Within HSE06 on r²SCAN geometries, an ordered alloy formed by replacing 1 out of every 16 Ge atoms with B in Ge [Fd3̄m, #227] (neutral Ge15B cell of symmetry F-43m, in shear on (111) along [11-2], other stresses relaxed) (remark: not checked against measurements; a rough estimate, from a coarse k-mesh; earlier instabilities weren't tested) is found to have a τ_ideal (est. at r2SCAN γ_peak) of 6.72 GPa.